DFT results

PtK2SeS (Pmmn, orthorhombic), 2/2 SL; DFT (PBE); hole conductivity effective mass (directional harmonic mean): 1.685 m₀
PbCdCs2Br6 (P4/mmm, tetragonal), 1/1 SL; DFT (PBEsol); hole conductivity effective mass (directional harmonic mean): 0.195 m₀; polycrystalline shear modulus in the Voigt-Reuss-Hill approximation: 9.89 GPa; Hill-averaged Young's modulus: 26.08 GPa; Hill-averaged Poisson ratio: 0.319; polycrystalline longitudinal elastic wave velocity v_l: 2.788 km/s; S-wave velocity of the polycrystalline material: 1.438 km/s